First-principles data

r2SCAN gives Mn3FeAl4 [P4/mmm] a rigidity modulus of 68.2 GPa, a Young's modulus E of 168 GPa, a Poisson's ratio ν of 0.23, a ρ of 5.01 g/cm³, a hydrostatic bulk modulus of 102 GPa and an elastic anisotropy index Aᵁ of 2.6.
r2SCAN+rVV10 gives monoclinic (NH4)2SrFe(CN)6·2H2O [C2/c, monoclinic] a rigidity modulus of 11.8 GPa, a Young's modulus E of 32.0 GPa, a Poisson's ratio ν of 0.36, a ρ of 1.91 g/cm³, a hydrostatic bulk modulus of 37.0 GPa and an elastic anisotropy index Aᵁ of 1.4.
r2SCAN predicts that orthorhombic Au2Pd3Fe [Cmmm, orthorhombic] has a rigidity modulus of 42.6 GPa, a Young's modulus E of 118 GPa, a Poisson's ratio ν of 0.38, a ρ of 13.7 g/cm³, a hydrostatic bulk modulus of 168 GPa and an elastic anisotropy index Aᵁ of 2.4.
r2SCAN gives trigonal IrCu2Sr3O9 [P-3m1, trigonal] a rigidity modulus of 72.7 GPa, a Young's modulus E of 188 GPa, a Poisson's ratio ν of 0.29, a ρ of 6.81 g/cm³, a hydrostatic bulk modulus of 150 GPa and an elastic anisotropy index Aᵁ of 0.14.